Formula	Space group	Theory	Result	experiment
rhombohedral Li$_2$ZnAl$_2$	No. 166	r²SCAN	volumetric mass density 2.95 g cm⁻³; energy relative to the most stable decomposition products 82 meV per atom; E$_{coh}$ per atom 2.48 eV/atom; electronic density of states at the Fermi level N(E$_F$) 0.33 per eV per atom	-
orthorhombic B$_2$O$_3$	No. 44	r²SCAN	volumetric mass density 3.14 g cm⁻³; E$_{coh}$ per atom 6.66 eV/atom	B2O3 (amorphous, vitreous): density 1.8766 g/cm³ (273 K); B2O3 (phase not stated): cohesive energy 3145.7 kJ/mol (298 K, enthalpy of atomisation at 298.15 K)